Calculated properties

Calculations on a neutral Ga vacancy in GaAlN2 (I-42d) (Ga-rich) with DFT (r2SCAN) yield an unrelaxed formation energy E_f of 8.02 eV and a variation of the total magnetic moment of 3 Bohr magnetons.
With DFT (r2SCAN), we obtain for a neutral vacancy on the Ge sublattice in Ge7Si25 (No. 1) (site 1a at 0 0 0, Ge-rich) (remark: ends as Si on Ge's site beside a vacancy of Si) an unrelaxed formation energy E_f of 4.46 eV and a variation of the total magnetic moment of 0.0 Bohr magnetons.
Calculations on a neutral Ho vacancy in Ho2In (P63/mmc) (site 2a at 0 0 0, Ho-rich) with DFT (r2SCAN) yield an unrelaxed formation energy E_f of 1.68 eV and a change in total magnetic moment excluding 4f moments of -2.3 Bohr magnetons.
Calculations on a neutral vacancy on the Al sublattice in HfGa2-type Al2Ti (site 8e at 0 0.25 0.12, Al-rich) with DFT (r2SCAN) yield an unrelaxed formation energy E_f of 2.16 eV and a variation of the total magnetic moment of 0.0 Bohr magnetons.
With DFT (r2SCAN), we obtain for a neutral vacancy on the Ti sublattice in RhNi9Ti2 (No. 123) (Ti-rich) an unrelaxed formation energy E_f of 3.33 eV and a variation of the total magnetic moment of 1.4 Bohr magnetons.
Calculations on a neutral Pd vacancy in Mg6Ir2Pd (P-3m1) (Pd-rich) with DFT (r2SCAN) yield an unrelaxed formation energy E_f of 1.49 eV and a variation of the total magnetic moment of 0.0 Bohr magnetons.
With DFT (r2SCAN), we obtain for a neutral vacancy on the Mn sublattice in Pt9Mn2Hf (No. 123) (Mn-rich) an unrelaxed formation energy E_f of 2.87 eV and a variation of the total magnetic moment of -5.6 Bohr magnetons.
With DFT (r2SCAN), we obtain for a neutral vacancy on the La sublattice in cubic AlLaO3 (No. 221) (La-rich) an unrelaxed formation energy E_f of 14.47 eV.
Calculations on a neutral vacancy on the N sublattice in ScY5N6 (No. 12) (site 8j at 0.24 0.34 0.75, N-rich) with DFT (r2SCAN) yield an unrelaxed formation energy E_f of 3.89 eV.
With r²SCAN+rVV10, we obtain for a neutral Ni vacancy in MgNi2Bi4 (Cmcm) (site 4c at 0 0.4 0.25, Ni-rich) an unrelaxed formation energy E_f of 0.75 eV and a variation of the total magnetic moment of 0.0 Bohr magnetons.
Calculations on a neutral vacancy on the Pt sublattice in Pt5MgP (No. 123) (site 4i at 0 0.5 0.29, Pt-rich) with DFT (r2SCAN) yield an unrelaxed formation energy E_f of 1.56 eV and a variation of the total magnetic moment of 0.0 Bohr magnetons.
Calculations on a neutral vacancy on the vanadium sublattice in L12 Pd3V (V-rich) with DFT (r2SCAN) yield an unrelaxed formation energy E_f of 1.69 eV and a variation of the total magnetic moment of 1.8 Bohr magnetons.
With r²SCAN+rVV10, we obtain for a neutral vacancy on the K sublattice in BiHo3K4Te8 (No. 166) (site 3a at 0 0 0, K-rich) an unrelaxed formation energy E_f of 3.14 eV.
With DFT (r2SCAN), we obtain for a neutral vacancy on the Np sublattice in NpAcN3 (No. 167) (Np-rich) an unrelaxed formation energy E_f of 14.85 eV and a variation of the total magnetic moment of 1 Bohr magnetons.
With DFT (r2SCAN), we obtain for a neutral vacancy on the Ni sublattice in NiW2P3 (No. 12) (site 2a at 0 0 0, Ni-rich) (remark: Another defect let the crystal relax to a form that is 9 meV per atom lower, so the crystal may be unstable, though in a metal so small a gain may come from the sampling of k-points) an unrelaxed formation energy E_f of 0.63 eV and a variation of the total magnetic moment of 0.0 Bohr magnetons.
With DFT (r2SCAN), we obtain for a neutral vacancy on the O sublattice in ScY3O6 (No. 206) (O-rich) an unrelaxed formation energy E_f of 7.06 eV and a variation of the total magnetic moment of 0.0 Bohr magnetons.